| Formula | Method | VBO (BaNiO3 − KBr) [eV] | CBO (BaNiO3 − KBr) [eV] |
|---|---|---|---|
| P63/mmc BaNiO3(11-20) on Fm-3m KBr(100) | r²SCAN+rVV10 with HSE06 band edges | -0.629 | -2.95 |